* WTaS2Se2 (P-6m2), neutral W-on-Ta antisite defect (W_Ta), 24-atom cell: PBE+D3(BJ) mean density of states in a window of roughly ±0.4 eV centred on EF 0.305 states/eV per atom
* LiCo2 intermetallic (P6_3/mmc): PBE mean density of states in a window of roughly ±0.4 eV centred on EF 0.992 states/eV per atom, spin polarisation in the vicinity of the Fermi level -63.16 %, highest spin magnetic moment among all atomic sites 1.650 μ_B
* Mg2Cr2P2BrCl (Cmm2): r2SCAN mean density of states in a window of roughly ±0.4 eV centred on EF 0.350 states/eV per atom, spin polarisation in the vicinity of the Fermi level 99.99 %, highest spin magnetic moment among all atomic sites 3.766 μ_B
* L12 Ni3Fe (Pm-3m), Zn substituting for Fe, 12.5% Zn: PW91 mean density of states in a window of roughly ±0.4 eV centred on EF 0.913 states/eV per atom, spin polarisation in the vicinity of the Fermi level -53.33 %, total spin magnetic moment of the cell 33.73 μ_B, highest spin magnetic moment among all atomic sites 2.861 μ_B